Computed values

At the MACE-MPA-0 (machine-learned potential) level, NbFe3 in Pm-3m shows an elastic modulus C11 of 109.0 GPa, an elastic modulus C12 of 151.2 GPa and an elastic modulus C44 of 78.12 GPa.
At the PET-MAD-S 1.6+D3(BJ) (machine-learned potential) level, SrBi2O4 in R-3m shows an elastic modulus C11 of 120.8 GPa, an elastic modulus C12 of 106.8 GPa, an elastic modulus C13 of 21.97 GPa, an elastic modulus C33 of 55.66 GPa and an elastic modulus C44 of -5.33 GPa.
At the PET-OMat-S (machine-learned potential) level, tetragonal V5Ru4Pt in P4/mmm shows an elastic modulus C11 of 206.8 GPa, an elastic modulus C12 of 278.8 GPa, an elastic modulus C13 of 176.4 GPa, an elastic modulus C33 of 316.7 GPa and an elastic modulus C44 of 79.42 GPa.
At the PET-OMat-S (machine-learned potential) level, hexagonal YAu3Si2 in P6/mmm shows an elastic modulus C11 of 81.75 GPa, an elastic modulus C12 of 110.1 GPa, an elastic modulus C13 of 90.85 GPa, an elastic modulus C33 of 172.8 GPa and an elastic modulus C44 of -3.19 GPa.
At the PET-OMat-S (machine-learned potential) level, tetragonal RbTl2TaSe4 in I-42m shows an elastic modulus C11 of 42.94 GPa, an elastic modulus C12 of 6.11 GPa, an elastic modulus C13 of 7.29 GPa, an elastic modulus C33 of 22.89 GPa and an elastic modulus C44 of 1.54 GPa.
According to PBEsol, tetragonal KScSe2 in P4/mbm (remark: doubtful: the cell is unstable against strain in DFT) has an elastic modulus C11 of 48.26 GPa, an elastic modulus C12 of 4.56 GPa, an elastic modulus C13 of 2.92 GPa, an elastic modulus C33 of 110.6 GPa and an elastic modulus C44 of -5.74 GPa.
According to LDA, Mn3Ge in Pm-3m has an elastic modulus C11 of 271.6 GPa, an elastic modulus C12 of 213.6 GPa, an elastic modulus C44 of 144.7 GPa and a Poisson's ratio νH in the Hill approximation of 0.351.
According to PET-OMAD-S (machine-learned potential), rhombohedral GeSc2Se2Te2 in R-3m has an elastic modulus C11 of 41.30 GPa, an elastic modulus C12 of 26.44 GPa, an elastic modulus C13 of 5.49 GPa, an elastic modulus C33 of 20.92 GPa and an elastic modulus C44 of -0.22 GPa.
At the r²SCAN level, Ba2MgSb2 in P-3m1 (remark: doubtful: the cell is unstable against strain in DFT) shows an elastic modulus C11 of 24.56 GPa, an elastic modulus C12 of 39.50 GPa, an elastic modulus C13 of 13.39 GPa, an elastic modulus C33 of 54.86 GPa and an elastic modulus C44 of 13.12 GPa.
According to HISS, LaPd3B in Pm-3m (remark: doubtful: the cell is unstable against strain in DFT) has an elastic modulus C11 of 156.6 GPa, an elastic modulus C12 of 125.7 GPa and an elastic modulus C44 of -57.68 GPa.
According to SevenNet-0 (machine-learned potential), rhombohedral Ag3SeO3F3 in R3 has an elastic modulus C11 of 54.12 GPa, an elastic modulus C12 of 77.56 GPa, an elastic modulus C13 of 54.03 GPa, an elastic modulus C33 of 55.68 GPa and an elastic modulus C44 of -22.13 GPa.
According to PBEsol, ZnS in P42/mnm (remark: doubtful) has an elastic modulus C11 of 73.37 GPa and an elastic modulus C12 of 74.68 GPa.
According to MACE-MPA-0+D3(BJ) (machine-learned potential), tetragonal CSe2 in P42/mnm has an elastic modulus C11 of 9.77 GPa, an elastic modulus C12 of 10.34 GPa, an elastic modulus C13 of 13.76 GPa, an elastic modulus C33 of 18.77 GPa and an elastic modulus C44 of 4.12 GPa.
According to r²SCAN+D3(BJ), cubic CSe in P213 has an elastic modulus C11 of 1.07 GPa, an elastic modulus C12 of 3.75 GPa and an elastic modulus C44 of 2.24 GPa.
At the PBEsol level, tetragonal Fe3GaZn2 in P4/mmm (remark: doubtful: the cell is unstable against strain in DFT) shows an elastic modulus C11 of 134.9 GPa, an elastic modulus C12 of 173.4 GPa, an elastic modulus C13 of 127.9 GPa, an elastic modulus C33 of 284.0 GPa and an elastic modulus C44 of 101.9 GPa.
At the PET-OMAD-S+D3(BJ) (machine-learned potential) level, CaIn2S4 in R3m shows an elastic modulus C11 of 66.08 GPa, an elastic modulus C12 of 61.94 GPa, an elastic modulus C13 of 54.26 GPa, an elastic modulus C33 of 85.68 GPa and an elastic modulus C44 of -14.50 GPa.
According to PET-OMat-S (machine-learned potential), MnAuPd in I4mm (remark: not the ground state) has an elastic modulus C11 of 121.7 GPa, an elastic modulus C12 of 136.3 GPa, an elastic modulus C13 of 118.4 GPa, an elastic modulus C33 of 151.9 GPa and an elastic modulus C44 of 66.92 GPa.
At the SevenNet-l3i5 (machine-learned potential) level, trigonal Al9Tl3N2 in P-3m1 shows an elastic modulus C11 of 22.20 GPa, an elastic modulus C12 of 115.8 GPa, an elastic modulus C13 of 37.38 GPa, an elastic modulus C33 of 73.29 GPa and an elastic modulus C44 of -1.95 GPa.
According to PET-OMat-S (machine-learned potential), trigonal LaCu3P2 in P-3m1 has an elastic modulus C11 of 186.6 GPa, an elastic modulus C12 of 82.78 GPa, an elastic modulus C13 of 66.65 GPa, an elastic modulus C33 of 163.9 GPa and an elastic modulus C44 of 15.98 GPa.
According to PBEsol, rhombohedral AuVF6 in R-3 (remark: doubtful: the cell is unstable against strain in DFT) has an elastic modulus C11 of 19.40 GPa, an elastic modulus C12 of 17.04 GPa, an elastic modulus C13 of 16.39 GPa, an elastic modulus C33 of 29.72 GPa and an elastic modulus C44 of -3.11 GPa.
At the MACE-MPA-0 (machine-learned potential) level, rhombohedral LaAsO3 in R3m (on the lattice of LuAsO3) shows an elastic modulus C11 of 151.8 GPa, an elastic modulus C12 of 256.0 GPa, an elastic modulus C13 of 109.1 GPa, an elastic modulus C33 of 22.73 GPa and an elastic modulus C44 of -14.60 GPa.
According to MACE-MPA-0 (machine-learned potential), cubic TaIrAgAl in F-43m has an elastic modulus C11 of 161.2 GPa, an elastic modulus C12 of 200.0 GPa and an elastic modulus C44 of -39.60 GPa.
At the vdW-DF3-opt2 level, tetragonal MgGeO2 in I4mm (remark: doubtful: the cell is unstable against strain in DFT) shows an elastic modulus C11 of 94.00 GPa, an elastic modulus C12 of 113.3 GPa, an elastic modulus C13 of 35.92 GPa, an elastic modulus C33 of 94.22 GPa and an elastic modulus C44 of 16.82 GPa.
At the PET-OMat-S (machine-learned potential) level, tetragonal MoAl2 in I4/mmm (remark: doubtful: the cell is unstable against strain in DFT) shows an elastic modulus C11 of 117.7 GPa, an elastic modulus C12 of 219.1 GPa, an elastic modulus C13 of 99.99 GPa, an elastic modulus C33 of 224.4 GPa and an elastic modulus C44 of 90.93 GPa.